First-principles data

According to HSE06 on r²SCAN+rVV10 geometries, antipolar orthorhombic (Pbca) ZrO2 with Ce on 12.5% of the cation sites (clamped to the polar phase's (111) plane at 0% biaxial strain, in its own lowest orientation, one quasi-random Zr28Ce4O64 cell) (remark: not checked against measurements) has a calculated bandgap energy (counting any defect levels) of 4.0 eV.

At the PBEsol on HSE06 geometries level, Be at the Ga position (BeGa) in beta-Ga₂O₃ in C2/m (charge 0, spin 1/2, on the Ga site with 4 O at a mean 1.84 Å, about Cs symmetry, nucleus: Ga with 4 O at 1.83 to 1.88 Å, 4.38 Å from the atom with the most spin) (remark: the isotropic part lacks core polarization) shows a Fermi contact term for ⁶⁹Ga of -3.78 MHz and a ⁶⁹Ga anisotropic hyperfine parameter b (A∥ = a + 2b) of 0.18 MHz.

At the r²SCAN level, Ti substituting for Al at the coincidence interface of Al3Sc(111) with N-terminated wurtzite AlN(000-1) (substituting on the most open Al site, one solute atom per 1.16 nm², matched at 4:13 surface cells, rotated by 13.9°, AlN strained by 3.2% and 3.2%) (remark: not checked against measurements; an idealized interface, with no sites tried inside the AlN) shows a solute binding energy relative to a substitutional site in bulk Al₃Sc, negative if bound of -0.74 eV.

According to harmonic transition-state theory on rev-vdW-DF2, adsorbed Al(CH₃)₃ splitting into adsorbed Al(CH₃)₂ and CH₃ on Al/Ni-terminated NiAl(110) predosed with 1.2 iPr-dad per nm² (1.64 nm² cell, iPr-dad: 1,4-diisopropyl-1,4-diazabutadiene) (remark: this method missed its lab check on clean surfaces' barriers) has a log10(k1/s⁻¹), forward step, T = 200 °C of 10.8, a log10(k1/s⁻¹), forward step, T = 300 °C of 11.1, a log10(k1/s⁻¹), forward step, T = 400 °C of 11.3, a log10 of the backward rate constant in site⁻¹ s⁻¹ at 300 °C and unit coverages of 10.1 and a common logarithm of the reaction probability per surface collision from the gas phase at 300 °C, layer blocking not included of 0.0.

At the r²SCAN level, the Al–C complex (Al_Si–Cᵢ) in 4H-SiC (4H polytype, +3 charge state, Si site with 4 C neighbors at 1.88–1.89 Å) (remark: such values missed their lab check) shows a defect-induced change in the 1s binding energy of one carbon atom 1.0 Å from the center of the defect (initial-state model, relative to the perfect crystal) of 4.99 eV, a defect-induced change in the 1s binding energy of one carbon atom 1.4 Å from the center of the defect (initial-state model, relative to the perfect crystal) of 3.27 eV, a defect-induced change in the 1s binding energy of one carbon atom 2.0 Å from the center of the defect (initial-state model, relative to the perfect crystal) of 3.30 eV, an initial-state C 1s core-level shift (CLS) in binding energy vs. pristine bulk, mean over 2 atoms 2.2 Å from the defect centre of 0.53 eV, a defect-induced change in the 1s binding energy of one carbon atom 3.0 Å from the center of the defect (initial-state model, relative to the perfect crystal) of 2.19 eV and an initial-state C 1s core-level shift (CLS) in binding energy vs. pristine bulk, mean over 2 atoms 3.5 Å from the defect centre of 1.10 eV.

At the PBE0-D3(BJ)//ωB97X-D3(BJ) level, an intermediate of the gas-phase ligand exchange Pt(CH3)3Cp + AlCl3 → Pt(CH3)3Cl + AlCpCl2 (singlet, with both the old and the new bonds) (remark: not checked against measurements) shows a H(298 K) − ΣH(free reactants, 298 K) of -96.1 kJ mol⁻¹.

At the HSE06-D3(BJ)//r²SCAN+rVV10 level, the etch step (*Si)2(*SiI)SiI + Br(g) → (*Si)2SiIBr + *SiI• (Br• breaking the Si-Si dimer bond) on Si(100)-(2×1):I with one I on each dimer atom (1.18 nm² surface cell) (remark: not checked against measurements; includes the strain of a crowded layer; without the halogen atom's spin-orbit coupling) shows a ΔE_ads before reaction (negative if bound) of -0.67 eV.

According to r²SCAN+rVV10, the reaction Ni* + 4 PF3(g) → Ni(PF3)4(g) at the added Ni atom (originally bonded to 3 Ni) on adatom on Ni(111) (1.30 nm² surface cell) (remark: not checked against measurements) has an overall reaction energy per atom removed of -3.97 eV.

According to DFT-LDA, the planar-constrained layered hexagonal phase of AlN with 2.08% of the cations replaced by Ti and 2.08% of the anions by C (zero pressure, one Al₄₇TiCN₄₇ SQS) (remark: not checked against measurements) has a total energy difference with respect to the wurtzite phase of 168.9 meV per formula unit.

According to GGA-PBEsol, the band of the symmetric Si-C stretch of CH3 bonded to Mo and Si (one mode per cell) at the reacting site after the step SiHMe3 → SiMe3* + H* on clean Mo(110) (cell area 1.1 nm²) (remark: not checked against measurements; the product may have lower forms) has a surface-normal component of the infrared intensity per cell of 2.5 km/mol.

At the HSE06 ΔSCF on r²SCAN geometries level, an In atom (with a share of the trapped electrons; neighbours O at 2.09, 2.24 and 2.26 Å; nearest metal Zn at 2.54 Å; 1.81 Å from the defect) at an O vacancy (charge 0; the missing O was bonded to 2 In, 1 Ga and 1 Zn; nearest metals Zn at 1.4 Å, In at 1.8 Å, In at 2.3 Å, Ga at 2.7 Å and Ga at 3.8 Å) in amorphous mixed oxide of indium, gallium and zinc in the atomic proportions 2:3:1 (remark: not checked against measurements; a learned potential made the glass) shows a ΔBE(In 3d) relative to the In mean in the defect-free film of -0.44 eV.

At the r²SCAN level, GeTe in R3m (polar rhombohedral, pulled along [21̄1̄0], all other stress components relaxed to zero) (remark: past the first instability in r2SCAN) shows an E_strain at tensile strain ε = 5% of 14.1 meV per atom, an E_strain at tensile strain ε = 7.5% of 30.8 meV per atom, an E_strain at tensile strain ε = 10% of 52.8 meV per atom, an E_strain at tensile strain ε = 12.5% of 79.2 meV per atom, an E_strain at tensile strain ε = 15% of 108.5 meV per atom and an E_strain at tensile strain ε = 17.5% of 139.6 meV per atom.

According to LAK with a full core hole on r²SCAN geometries, an O atom (neighbours Zn at 1.90 Å (which has 4 O), Ga at 1.97 Å (5 O), Zn at 2.02 Å (4 O), Zn at 2.24 Å (4 O)) in non-crystalline Ga-Zn oxide of metal composition Ga:Zn = 1:2 (pristine, quenched model 2, 1 eV broadening, energies calibrated against the measured ZnO peak) (remark: such values missed their lab check; a learned potential made the glass) has an O K-edge onset energy (σ = 0.25 Mb) of 532.12 eV, an intensity-weighted mean energy of the O K-edge absorption (528–548 eV) of 538.35 eV, an energy of the 1st of 4 peaks in the oxygen K-edge X-ray absorption spectrum of 533.7 eV, an O K-edge absorption peak energy (2nd of 4 peaks) of 537.7 eV, an oxygen K-edge NEXAFS peak position (3rd peak out of 4) of 541.8 eV and a position of the 4th of 4 absorption peaks at the O K edge of 545.9 eV.

According to rev-vdW-DF2, the band of the Ge-H stretch of GeH bonded to Ge and two Si (one mode per cell) at the reacting site after the step Si-H* + Hf(NEtMe)4 → Si-Hf(NEtMe)3* + HNEtMe on Si₀.₅Ge₀.₅(100)-(2×1) at 1 ML H coverage (one H on each dimer atom) (cell area 1.2 nm²) (remark: one random arrangement of the alloy; the product may have lower forms) has a mean length of the bonds involved in the stretch of 1.559 Å.

According to PBEsol on r²SCAN geometries, Mn diffusing by the vacancy mechanism in Mo₃Si in Pm3̄n (substitutional on the Mo site, paired with V_Mo) has a magnetic moment of Mn at the transition state of 0 μB.

At the TASK on r²SCAN+rVV10 geometries level, O-doped 2H-MoSe₂ (P63/mmc) with 1% of Se sites substituted (3.2×10²⁰ cm⁻³) (bulk layered host at its undoped r2SCAN+rVV10 lattice constants, regularly spaced neutral dopants, without spin-orbit effects) (remark: not checked against measurements) shows an energy of the conduction-band valley on the K→H line at 0.25 of its length relative to the CB minimum, undoped host of 0.033 eV, a doping-induced change in the energy of the electron valley at 0.25 along the K→H line above the conduction band edge of -0.039 eV, an energy of the K valence-band valley below the valence-band maximum in the undoped host of 0.329 eV and a change on doping of the energy by which the K valence valley sits below EV of 0.032 eV.

At the binary-encounter-Bethe (BEB) theory on G0W0 levels//ωB97X-D3(BJ) level, gaseous CF3I (name: trifluoroiodomethane) (remark: this method missed its lab check) shows a peak total electron-impact ionisation cross-section of 9.51 Å².

According to RPBE, ZrN in Fm3̄m (under uniaxial strain perpendicular to (111), in-plane lattice parameters fixed) (remark: past the first instability in r2SCAN) has a true stress σ at a tensile strain of 36% of 72.5 GPa, a true stress σ at a tensile strain of 39% of 74.4 GPa, a true stress σ at a tensile strain of 42% of 75.5 GPa, a true stress σ at a tensile strain of 45% of 75.8 GPa, a true stress σ at a tensile strain of 48% of 75.2 GPa and a true stress σ at a tensile strain of 51% of 73.6 GPa.

According to harmonic transition-state theory on RPBE//rev-vdW-DF2, the reaction Al(CH₃)₃* → Al(CH₃)₂* + CH₃* on Al/Sc-terminated Al₃Sc(111) precovered with 8.6 CH₃ per nm² (surface cell area 1.16 nm²) (remark: the barrier may be too high, as the path starts above the reactants' lowest state; the reactant is unbound in this method, so this means little) has a log10(k1/s⁻¹), forward step, T = 200 °C of -19.4, a log10(k1/s⁻¹), forward step, T = 300 °C of -14.1 and a log10(k1/s⁻¹), forward step, T = 400 °C of -10.4.

According to DD-r²SCAN + one-dimensional multiphonon theory with HSE06 coupling, the Ge–vacancy complex (GeGa–VGa) in GaN (N↑ − N↓ equivalent to 2 μB at q = 0 and 1 μB at q = -1) (remark: the carrier changes its orbital on the way; from an extrapolated curve; other routes probably dominate; such values missed their lab check badly, and real capture can be far faster) has a σp (direct multiphonon, 300 K, q = -1) of 6.9e-19 cm².

According to DD-PBE0 on r²SCAN+rVV10 geometries, an anatase TiO₂ supercell of 16 formula units with 1 Be and 1 W substituting for Ti (most stable of the configurations tested, unstressed, P1 space group) (remark: not checked against measurements) has a calculated bandgap energy of 3.5 eV.

At the r²SCAN level, the Mg–O complex (MgGa–OP) in GaP (charge -1, Cs symmetry, local vibrational mode: the 3rd highest of 3, in a phonon gap) shows a fraction of the mode's kinetic energy localized on the defect's Mg atom of 0.20, a fraction of the mode's kinetic energy on a Ga atom 1.94 Å from the defect's O atom (larger fraction of 2 such atoms) of 0.10, a kinetic energy fraction of the mode localized on the smaller contributor of the 2 Ga neighbors at 1.94 Å from the defect O of 0.10, a fraction of the mode's kinetic energy on a P atom 2.55 Å from the defect's Mg atom (larger fraction of 2 such atoms) of 0.10, a kinetic energy fraction of the mode localized on the smaller contributor of the 2 P neighbors at 2.55 Å from the defect Mg of 0.10 and a fraction of the mode's kinetic energy localized on the defect's O atom of 0.05.

At the binary-encounter-Bethe (BEB) theory on G0W0 levels//ωB97X-D3(BJ) level, gaseous PtF3 (name: platinum trifluoride) (remark: not checked against measurements) shows a kiz (Maxwellian, Te = 2 eV) of 6.2e-17 m³/s, a kiz (Maxwellian, Te = 3 eV) of 7.7e-16 m³/s, a kiz (Maxwellian, Te = 5 eV) of 7e-15 m³/s and a kiz (Maxwellian, Te = 10 eV) of 4.6e-14 m³/s.

According to r²SCAN+rVV10, an O atom (in ClMoO2; bonded to Mo, and to Zn of the surface) of reacted MoO2Cl2 (split into ClMoO2 (on O and Zn) and Cl (on Zn)) on clean wz-ZnO(101̄0) surface (adsorption density 0.75 nm⁻²) (remark: other products may be lower) has an O-Mo bond distance of 1.78 Å, an adsorbate–substrate bond distance d(O–Zn) of 1.89 Å and a height relative to the topmost heavy atom of the surface before adsorption of 1.6 Å.